First-principles data

formula, symmetry, functional, result
Ba1 P3, C2/m, r²SCAN+rVV10, "electrons per atom (filled shells, Ba 5p) 6.0; band centre from the valence band top (filled shells, Ba 5p) -13.09 eV; electrons per atom (filled shells, P 3p) 3.8; band centre from the valence band top (filled shells, P 3p) -3.25 eV"
RuHBrCl6, C2, r²SCAN+rVV10, electron mass within layers 7.2 m_e; electron density of states mass 10 m_e; effective density of conduction states at 300 K 8.1e+20 per cm³; distance to the next conduction band of its spin 0.17 eV; hole mass 7.4 m_e; hole mass within layers 5.3 m_e
As1 Ba1 Pt1, I41md, r²SCAN+rVV10, reflectance (450 nm) 31 %; reflectance (550 nm) 43 %; reflectance (633 nm) 44 %; reflectance (650 nm) 45 %
Ag1 As1 Se3 Sn1, P21/m, r²SCAN+rVV10 shifted to the HSE06 gap, calculated onset above band gap 0.20 eV; onset of direct absorption at 10 per μm 1.48 eV; direct absorption at 589 nm 54 per μm; efficiency of an ideal solar cell 0.5 μm thick by direct absorption 23.6 %